Formula	Space group	Case	Theory	avg. distance from Al to its 12 NNs [Å]
AlCdGaTi	Pmmm, orthorhombic	superlattice, 1/1 stacking	r2SCAN	2.868
Al2Ca2Ga2GeSn	Cmm2, orthorhombic	superlattice, 2/2 stacking	r2SCAN	3.088